Simulation summary

formula & space group & case & method & result \\
\hline
SnMgK$_{2}$ & Cmcm, orthorhombic & - & r2SCAN & density 2.46 g/cm³; cohesive energy per atom 1.90 eV per atom \\
CdCa$_{3}$Sr$_{2}$O$_{6}$ & Fddd, orthorhombic & - & r2SCAN & density 4.73 g/cm³; energy above the lowest-energy combination of other phases 31 meV atom⁻¹; cohesive energy per atom 5.11 eV per atom \\
CuYBaSe$_{3}$ & P2$_{1}$/m, monoclinic & - & r2SCAN & density 5.37 g/cm³; energy above the lowest-energy combination of other phases 28 meV atom⁻¹; cohesive energy per atom 4.76 eV per atom \\
NbTaN$_{3}$ & Pmmn, orthorhombic & - & r2SCAN & density 10.24 g/cm³; energy above the lowest-energy combination of other phases 66 meV atom⁻¹; cohesive energy per atom 6.93 eV per atom; DOS at the Fermi level 0.21 per eV per atom \\
ordered Hf$_{0.2}$Ti$_{0.8}$N & I4/m, tetragonal & - & r2SCAN & density 7.32 g/cm³; energy above the lowest-energy combination of other phases 24 meV atom⁻¹; cohesive energy per atom 6.82 eV per atom; DOS at the Fermi level 0.43 per eV per atom \\
IrNb$_{2}$Te$_{4}$ & C2/m, monoclinic & - & r2SCAN & density 9.02 g/cm³; cohesive energy per atom 4.53 eV per atom; DOS at the Fermi level 0.392 per eV per atom \\
Al$_{3}$SbTe$_{3}$ & Pc, monoclinic & - & r²SCAN+rVV10 & density 4.47 g/cm³; energy above the lowest-energy combination of other phases -1 meV atom⁻¹; cohesive energy per atom 3.51 eV per atom \\
NbRbSe$_{2}$ & P6$_{3}$/mmc, hexagonal & - & r²SCAN+rVV10 & density 5.90 g/cm³; energy above the lowest-energy combination of other phases 59 meV atom⁻¹; cohesive energy per atom 4.41 eV per atom \\
IrCuTe$_{4}$ & R$\bar{3}$, rhombohedral & nonmagnetic calculation & r²SCAN+rVV10 & density 9.11 g/cm³; cohesive energy per atom 3.81 eV per atom; DOS at the Fermi level 0.248 per eV per atom \\
V$_{5}$Zn$_{6}$Li$_{6}$SbO$_{24}$ & P1, triclinic & - & r2SCAN & density 3.59 g/cm³; energy above the lowest-energy combination of other phases 27 meV atom⁻¹; cohesive energy per atom 4.89 eV per atom \\
BeHgO$_{2}$ & I$\bar{4}$m2, tetragonal & - & r²SCAN+rVV10 & density 8.42 g/cm³; energy above the lowest-energy combination of other phases 269 meV atom⁻¹; cohesive energy per atom 4.05 eV per atom \\
Ti$_{3}$N & R$\bar{3}$c, rhombohedral & - & r2SCAN & density 4.75 g/cm³; energy above the lowest-energy combination of other phases 27 meV atom⁻¹; cohesive energy per atom 5.78 eV per atom; DOS at the Fermi level 0.75 per eV per atom \\